compound & system & method & result \\
\hline
aqueous [Ni(C10H13N2O8)]⁻ & distorted octahedral, triplet, ligand bound by 2 amine N and 4 carboxyl O, protonated at carboxyl O; ligand, in any protonation state: ethylenediaminetetraacetate & B3LYP-D4/C-PCM with no outer waters & O-H bond distance (most positive H) 0.978 Å; zero-point energy 658.0 kJ/mol; coordination number of nickel 6 \\
aqueous [As(C3H3O4)2(OH)4]⁻ & octahedral, singlet, ligand bound by 2 carboxyl O, protonated at carboxyl O ×2; ligand, in any protonation state: malonate & B3LYP-D4/C-PCM with no outer waters & O-H bond distance (most positive H) 0.978 Å; zero-point energy 500.6 kJ/mol; coordination number of arsenic 6 \\
[WO$_2$(C$_3$H$_4$O$_3$)(OH)(H$_2$O)]− in water & distorted octahedral, singlet, ligand bound by 1 alcohol O and 1 carboxyl O; ligand, in any protonation state: L-lactate & B3LYP-D4/C-PCM with no outer waters & O-H bond distance (most positive H) 0.971 Å; zero-point energy 304.8 kJ/mol; coordination number of tungsten 6 \\
[NbO(HSO$_4$)(SO$_4$)(H$_2$O)$_3$](aq) & pentagonal bipyramidal, singlet, ligand bound by 3 sulfuryl O, protonated at sulfuryl O; ligand, in any protonation state: sulfate & B3LYP-D4/C-PCM with no outer waters & O-H bond distance (most positive H) 0.974 Å; zero-point energy 331.3 kJ/mol; coordination number of niobium 7 \\
[Hg(C$_2$H$_3$O$_2$)$_2$(H$_2$O)$_2$](aq) & distorted seesaw, singlet, ligand bound by 2 carboxyl O; ligand, in any protonation state: acetate & B3LYP-D4/C-PCM with no outer waters & O-H bond distance (most positive H) 0.971 Å; zero-point energy 386.8 kJ/mol; coordination number of mercury 4 \\
[Mn(C$_2$H$_3$O$_2$)$_2$(H$_2$O)$_3$](aq) & distorted octahedral, sextet, ligand bound by 3 carboxyl O; ligand, in any protonation state: acetate & B3LYP-D4/C-PCM with no outer waters & O-H bond distance (most positive H) 0.971 Å; zero-point energy 452.1 kJ/mol; coordination number of manganese 6 \\